compound; case; functional; minimum Mg–Te interatomic distance in charge state +2 [Å]
rhombohedral Bi2Te3; magnesium interstitial (Mg(i)); r2SCAN+rVV10; 2.92